Simulation summary

4H-SiC (P63mc), Be on Si's site next to Cl on C's site, on the hexagonal site of C and the quasi-cubic site of Si, net spin 0 μB at charge +1 and 1 μB at charge 0, in a metastable form at charge +1 by HISS (remark: from an extrapolated curve; such barriers missed their lab check, and real ones can be far lower) => height of the crossing point above the initial-state minimum in the configuration coordinate diagram, hole capture at q = 0 2.24 eV
silicon (Si), tellurium–platinum defect pair (Te$_{\mathrm{Si}}$–Pt$_{\mathrm{Si}}$), total magnetization (μB): 0 for q = +2, 1 for q = +1 by hybrid DFT (HSE06) (remark: from an extrapolated curve; such barriers missed their lab check, and real ones can be far lower) => ΔE$_{b}$ for electron capture, q = +2 (classical, from potential energy curves along the configuration coordinate) 1.11 eV
monoclinic hafnia (#14), lanthanum–carbon defect pair (La$_{\mathrm{Hf}}$–C$_{\mathrm{O}}$), O site, CN = 4 (Hf), d$_{avg}$ = 2.20 Å, M = 0 μB (q = -1), 1 μB (q = -2), metastable at q = -2 by DD-r2SCAN (remark: a lower electronic state was found; from an extrapolated curve; such barriers missed their lab check, and real ones can be far lower) => ΔE$_{b}$ for electron capture, q = -1 (classical, from potential energy curves along the configuration coordinate) 0.05 eV, Marcus-theory energy barrier to electron capture, initial charge -1 0.00 eV
sapphire (aluminum oxide), molybdenum dopant on an aluminum site (Mo$_{\mathrm{Al}}$), total magnetization (μB): 0 for q = +3, 1 for q = +2 by DFT (r2SCAN) (remark: such barriers missed their lab check, and real ones can be far lower) => height of the crossing point above the initial-state minimum in the configuration coordinate diagram, hole capture at q = +2 0.01 eV, Marcus activation energy for hole capture by the defect in charge state +2 0.01 eV